Simulation summary

KNb2AsS2 (P-6m2); r²SCAN+rVV10; volume 19.0 Å³ per atom
KAu<sub>6</sub>Sb<sub>2</sub> (No. 123); DFT (r2SCAN); volume 23.4 Å³ per atom
MgWN<sub>2</sub> (No. 187); DFT (r2SCAN); volume 9.8 Å³ per atom
Zr<sub>3</sub>Ir<sub>4</sub>Si<sub>4</sub> (No. 71); DFT (LDA); volume 15.3 Å³ per atom